[DFT-r2SCAN] spinel Mg2O4Si: bulk modulus = 191 GPa; vs lab value: bulk modulus 185 GPa (ringwoodite)